Calculations on N trapped at a vacancy of Ti in TiC (Fm-3m) with PBEsol on rescaled r2SCAN geometries (remark: not checked against measurements; the lowest interstitial has a host atom off its site, which may take a high barrier to reach; in the undisturbed crystal it would dissolve less, bind to vacancies much more strongly and perhaps move faster; the lone vacancy reconstructs, with host C displaced off the lattice sites) yield a base-10 logarithm of the number of vacancies per host atom needed to bind half of the nitrogen atoms at 100 °C of -37.9, a base-10 logarithm of the number of vacancies per host atom needed to bind half of the nitrogen atoms at 400 °C of -20.6 and a base-10 logarithm of the number of vacancies per host atom needed to bind half of the nitrogen atoms at 800 °C of -12.7.

Calculations on N trapped at a vacancy of Si in CoSi (P213) with r2SCAN+rVV10 on rescaled r2SCAN geometries (remark: not checked against measurements) yield a base-10 logarithm of the number of vacancies per host atom needed to bind half of the nitrogen atoms at 100 °C of -24.9, a base-10 logarithm of the number of vacancies per host atom needed to bind half of the nitrogen atoms at 400 °C of -13.8 and a base-10 logarithm of the number of vacancies per host atom needed to bind half of the nitrogen atoms at 800 °C of -8.8.

With RPBE on rescaled r2SCAN geometries, we obtain for N bound to the Ni vacancy in trinickel aluminide (Pm-3m) (remark: not checked against measurements; run without spin, though r2SCAN would give the crystal moments) a base-10 logarithm of the number of vacancies per host atom needed to bind half of the nitrogen atoms at 100 °C of -5.9, a base-10 logarithm of the number of vacancies per host atom needed to bind half of the nitrogen atoms at 400 °C of -3.7 and a base-10 logarithm of the number of vacancies per host atom needed to bind half of the nitrogen atoms at 800 °C of -2.7.